First-principles data

r2SCAN+U gives Mn2CrTaO6 (R3) a largest site-resolved magnetic moment of 4.17 Bohr magnetons, a μ_0M of 0.00 T and an energy change from FM to the most stable non-FM ordering of -39 meV per magnetic atom.
PBEsol predicts that VCrIr6 (Fm-3m) has a largest site-resolved magnetic moment of 1.57 Bohr magnetons, a μ_0M of 0.15 T, an absolute spin polarisation at the Fermi level of 37 % and an energy change from FM to the most stable non-FM ordering of 89 meV per magnetic atom.
r2SCAN gives NaMoTe2 (R-3m) a largest site-resolved magnetic moment of 2.28 Bohr magnetons, a μ_0M of 0.00 T and an energy change from FM to the most stable non-FM ordering of -15.1 meV per magnetic atom.
r2SCAN+rVV10 gives KBa2GdTe4 (Fmm2) a largest site-resolved magnetic moment of 7.04 Bohr magnetons, a μ_0M of 0.00 T and an energy change from FM to the most stable non-FM ordering of -3.7 meV per magnetic atom.